Simulation summary

Compound; Space group; Functional; Remark; Alloy formation enthalpy from the Im-3 parent compounds CaCu3Ge4O12 and CaCu3Si4O12 [meV atom⁻¹]
CaCu3SiGe3O12; R-3; PBEsol+U; doubtful: it includes the strain energy of another functional's geometry; 8.116